Q: What does HSE06 ΔSCF on r²SCAN+rVV10 geometries give for a C atom (in a molecule with no bond to the surface; bonded to 2 H, O and C; one of 3 alike) of intact adsorbed (3-aminopropyl)triethoxysilane on hydroxylated α-cristobalite SiO<sub>2</sub>(101) (single silanols, 4.9 OH/nm²) (coverage = 0.61/nm2) (remark: its lab check passed, but had no case like this)?
A: The BE(C 1s) relative to E<sub>vac</sub> of the surface prior to adsorption (single-line experimental calibration) is 292.29 eV.